DFT results

At the PBEsol level, the (110) surface of Ca8Ga2Si (C2/m) (9.9 Å film) shows a work function of 2.87 eV.

At the HSE06 level, the Al4 Cu1 Ti2 (11-20) surface (R3m) (thickness t = 4.2 Å) (remark: doubtful: the cells may differ in a second way, such as a distortion that only some of them made, so their differences needn't come from the stated change) shows a work function of 4.06 eV.

At the HSE06 level, Br substituting for Se (site 1 of 8) in a sheet of HfTa2TiSe8 (1 in 32) shows a work function of 5.22 eV.

At the r2SCAN level, the Cu2 In1 Pd8 (001) surface (C2/m) (thickness t = 11.8 Å) shows a work function of 4.72 eV.

According to r2SCAN, the La1 Pd4 Sn6 (001) surface (I-42m) (thickness t = 15.0 Å) has a work function of 4.36 eV.

According to OFR2, the Co1 Rh1 Ti1 Zn1 (110) surface (F-43m) (thickness t = 6.2 Å) has a work function of 4.44 eV.

At the LDA level, a (001) film of TiNiAl2 (about 12 Å thick (on the ordered crystal's own axes), with Ge for the outermost Al) shows a work function of 4.72 eV.

At the r2SCAN level, the Co1 Fe3 Ni6 (010) surface (P2_1/m) (thickness t = 6.0 Å) shows a work function of 4.93 eV.

At the HSE12s level, the Te2 Y1 (100) surface (P4/nmm) (thickness t = 6.6 Å) shows a work function of 5.10 eV.

According to HSE06, the (110) surface of Co5GeSi4 (P4/m) (4.5 Å film) has a work function of 4.52 eV.

At the PBEsol level, the Ca2 F1 P1 (100) surface (Pmmn) (thickness t = 9.6 Å) shows a work function of 3.24 eV.

According to rev-vdW-DF2, a sheet of VS2 (Cmce) (1 layer) has a work function of 6.12 eV.

At the WC level, the Fe1 Pd2 Zn1 (110) surface (P4/mmm) (thickness t = 5.9 Å) shows a work function of 4.44 eV.

At the r2SCAN level, the Ca1 Ge4 In2 Ir4 (001) surface (I-42m) (thickness t = 13.1 Å) shows a work function of 5.01 eV.

At the HSE06 level, the S1 Si1 Y2 (101) surface (I4_1/amd) (thickness t = 10.1 Å) shows a work function of 4.15 eV.

At the TM level, the Au3 Ba1 Si1 (100) surface (I4mm) (thickness t = 4.7 Å) shows a work function of 3.35 eV.